DFT results

1. BiInSb2Se6 [Cm]: rVV10 (remark: without LO-TO splitting) highest optical phonon frequency at Γ 187 1/cm
2. Y8FeGa2 [C2/m, No. 12]: MACE-MPA-0 (machine-learned potential) (remark: without LO-TO splitting) highest optical phonon frequency at Γ 158 1/cm
3. La2YO3 [P-3m1, No. 164]: DFT (PBEsol) (remark: without LO-TO splitting) highest optical phonon frequency at Γ 375 1/cm
4. PbMn2Br6 [C2/m, No. 12]: SevenNet-0+D3(BJ) (machine-learned potential) (remark: without LO-TO splitting) highest optical phonon frequency at Γ 182 1/cm
5. ordered WSe1.5Te0.5 [P2/m, No. 10]: rVV10 (remark: without LO-TO splitting) highest optical phonon frequency at Γ 277 1/cm
6. Zr4PtSi [P4/mcc, No. 124]: DFT (PBEsol) (remark: without LO-TO splitting) highest optical phonon frequency at Γ 327 1/cm
7. CaLaYAg [P4mm, No. 99]: DFT (PBEsol) (remark: without LO-TO splitting) highest optical phonon frequency at Γ 153 1/cm
8. V4Mo5 [C2/m]: DFT (PBEsol) (remark: without LO-TO splitting) highest optical phonon frequency at Γ 294 1/cm
9. Mn2TiSe4 [Cm, No. 8]: PET-OMat-S (machine-learned potential) (remark: without LO-TO splitting) highest optical phonon frequency at Γ 266 1/cm
10. LaIr4Ge6 [I-42m, No. 121]: PET-OMat-S (machine-learned potential) (remark: without LO-TO splitting) highest optical phonon frequency at Γ 279 1/cm
11. Ti2V2Ir [I4/mmm]: PET-OMAD-S (machine-learned potential) (remark: without LO-TO splitting) highest optical phonon frequency at Γ 312 1/cm
12. CaZnO2 [P3_121, No. 152]: MACE-MPA-0 (machine-learned potential) (remark: without LO-TO splitting) highest optical phonon frequency at Γ 558 1/cm
13. Al5P4As [Cm]: DFT (PBEsol) (remark: without LO-TO splitting) highest optical phonon frequency at Γ 435 1/cm
14. Hf3TiAs4 [P3m1]: r2SCAN meta-GGA (remark: without LO-TO splitting) highest optical phonon frequency at Γ 276 1/cm
15. FeCo5Ga4 [P4/mmm, No. 123]: PET-OMat-S (machine-learned potential) (remark: without LO-TO splitting) highest optical phonon frequency at Γ 277 1/cm
16. ordered Hf0.6Zr0.4Se2 [C2/m, No. 12]: MACE-MPA-0+D3(BJ) (machine-learned potential) (remark: without LO-TO splitting) highest optical phonon frequency at Γ 230 1/cm
17. Ti3Cu2Al4 [C2/m]: DFT (PBEsol) (remark: without LO-TO splitting) highest optical phonon frequency at Γ 422 1/cm
18. Ta3Mo4 [R-3m]: PET-OMat-S (machine-learned potential) (remark: without LO-TO splitting) highest optical phonon frequency at Γ 233 1/cm
19. Nb3MoRu2 [Cmmm]: PET-OMat-S (machine-learned potential) (remark: without LO-TO splitting) highest optical phonon frequency at Γ 243 1/cm
20. Cd3SSeTe [Cc, No. 9]: PET-OMat-S (machine-learned potential) (remark: without LO-TO splitting) highest optical phonon frequency at Γ 247 1/cm
21. Fe2Ir [Cmcm, No. 63]: PET-OMat-S (machine-learned potential) (remark: not the ground state; without LO-TO splitting) highest optical phonon frequency at Γ 272 1/cm
22. CoPt4Ni [P4/mmm, No. 123]: DFT (PBEsol) (remark: without LO-TO splitting) highest optical phonon frequency at Γ 252 1/cm
23. CuSnSbSe3 [P21/m]: SevenNet-l3i5 (machine-learned potential) (remark: without LO-TO splitting) highest optical phonon frequency at Γ 172 1/cm
24. ScMoB2 [Amm2, No. 38]: MACE-MPA-0 (machine-learned potential) (remark: without LO-TO splitting) highest optical phonon frequency at Γ 657 1/cm